## GaN, hydrogen–phosphorus defect pair (Hᵢ–P_N), charge -1, atom: P with 4 Ga at 2.20 to 2.25 Å, part of the defect
PBEsol ΔSCF on r2SCAN geometries results
remark: such values missed their lab check, which had only other elements
core-level P 2p binding-energy shift (relative to P on Ga's site at charge +2): -6.15 eV

## InP, oxygen in an interstitial position (Oᵢ), charge 0, atom: P with 1 O at 1.58 Å and 3 In at 2.53 to 2.55 Å, 1.6 Å from the defect
HSE06 ΔSCF on r2SCAN geometries results
remark: such values missed their lab check, which had only other elements; one k-point can split like atoms by about 0.3 eV
core-level P 2p binding-energy shift (relative to the perfect crystal): 1.01 eV